Simulation summary

A surface Ti atom (bonded to 5 N, and to F of the adsorbate; 0.1 Å below the adsorbate-free surface's top heavy atom; one of 2 alike) beside intact adsorbed hexafluorobutadiene on clean TiN(100) (coverage 0.86 per nm²) was studied in r²SCAN on r²SCAN+rVV10 geometries (remark: partly dissociated, with a bond stretched by over 18%; at best metastable, as a reacted form is lower), where its ground-state partial charge on Ti from Bader analysis equals 1.91 e and its Bader charge of Ti with the core hole (hole charge included) equals 1.54 e.